AlB2-type niobium diboride (P6/mmm, hexagonal) by HSE06 → theoretical E$_{g}$ 0.0 eV; vs experiment: band gap = 0 eV (AlB2 type, a metal, no gap)
Ag$_{2}$In$_{4}$BiSbS$_{4}$ (C222, orthorhombic) by HSE06 → theoretical E$_{g}$ 0.0 eV